DFT results

formula & symmetry & theory & result \\
\hline
AgCoSe$_{2}$ & C2/m & DFT-r2SCAN & average partial charge on silver by Bader partitioning 0.23 e; average partial charge on cobalt by Bader partitioning 0.62 e; average partial charge on selenium by Bader partitioning -0.42 e \\
Sr$_{2}$H$_{3}$F & Pmc2$_{1}$ & DFT-r2SCAN & average partial charge on strontium by Bader partitioning 1.54 e; average partial charge on hydrogen by Bader partitioning -0.73 e; average partial charge on fluorine by Bader partitioning -0.88 e \\